First-principles data

monoclinic SnHf4O9 [C2]
functional: PBEsol
formation enthalpy: -3.0 eV per atom